First-principles data

gas-phase reaction Hf(CH3)2Cp2 + SiCl(OSiH3)3 → Hf(CH3)2CpCl + Si(OSiH3)3(cyclo[CHCHCHCHCH]), second reactant: a molecular model of a chloride; surface modeled: silica
functional: PBE0-D3(BJ)//ωB97X-D3(BJ)
remark: not checked against measurements
TS enthalpy at 298 K relative to separated reactants (singlet pathway, step 1 of 2): 141.3 kJ mol⁻¹

gas-phase protolysis WH2Cp2 + PH3 → WH2(PH2)Cp + CpH
functional: PBE0-D3(BJ)//ωB97X-D3(BJ)
remark: the same calculation in ωB97M-V missed its lab check on activation energies
TS enthalpy at 298 K relative to separated reactants (singlet pathway, step 1 of 2): 155.6 kJ mol⁻¹

vapor-phase conversion of BBr3 and BCl3 into BBr2Cl and BBrCl2 by exchange of ligands
functional: PW6B95-D3(BJ)//ωB97X-D3(BJ)
remark: not checked against measurements
TS enthalpy at 298 K relative to separated reactants (singlet pathway, step 1 of 2): 59.8 kJ mol⁻¹

gas-phase oxidative-addition pathway from RhCl3 + N2H4 to Rh(NH2)2Cl3
functional: PW6B95-D3(BJ)//ωB97X-D3(BJ)
remark: the same calculation in ωB97M-V missed its lab check on activation energies; a ground state's spin is unsure; spin-contaminated
TS enthalpy at 298 K relative to separated reactants (singlet pathway, step 2 of 2): -2.1 kJ mol⁻¹